Computed values

At the HSE06 level, ordered In$_{0.5}$Al$_{0.5}$N(010) (Pna2$_{1}$) (16.6 Å film) shows a surface energy γ of 1.88 J/m².
According to PBEsol, Y$_{3}$Cu$_{2}$(110) (Cmmm) (4.2 Å film) has a surface energy γ of 1.32 J/m².
According to LDA, SrIr$_{2}$Si$_{2}$(100) (I4/mmm) (16.4 Å film) (remark: doubtful: it includes the strain energy of another functional's geometry) has a surface energy γ of 1.93 J/m².
According to PET-OMAD-S (machine-learned potential), MgHf$_{2}$Ir$_{3}$(101) (P4/mmm) (6.0 Å film) has a surface energy γ of 2.44 J/m².
According to WC, V$_{2}$MoMn(110) (F-43m) (6.2 Å film) (remark: doubtful: it includes the strain energy of another functional's geometry) has a surface energy γ of 3.31 J/m².
According to PET-OMat-S (machine-learned potential), ordered Cd$_{0.6}$Hg$_{0.4}$Se(11-20) (R3m) (4.3 Å film) has a surface energy γ of 0.16 J/m².
At the MS0 level, the (100) surface of ZrNb2N (P4/nmm) (6.6 Å film) (remark: doubtful: it includes the strain energy of another functional's geometry) shows a surface energy γ of 2.48 J/m².
According to HSE06, PtTe$_{5}$(100) (Cmmm) (4.1 Å film) (remark: doubtful: it includes the strain energy of another functional's geometry) has a surface energy γ of 0.36 J/m².
At the PBEsol level, Na$_{3}$Ba$_{3}$PBi$_{2}$(10-10) (P-62m) (7.2 Å film) shows a surface energy γ of 0.61 J/m².
At the mBEEF level, Ti$_{2}$PdZn(100) (I4/mmm) (7.7 Å film) (remark: doubtful: it includes the strain energy of another functional's geometry) shows a surface energy γ of 1.67 J/m².
According to BEEF-vdW, Ta$_{5}$W$_{2}$(0001) (R-3m) (13.0 Å film) (remark: doubtful: it includes the strain energy of another functional's geometry) has a surface energy γ of 3.34 J/m².
At the EAM (force field) level, TaNi$_{2}$Al(110) (Fm-3m) (6.3 Å film) shows a surface energy γ of 1.56 J/m².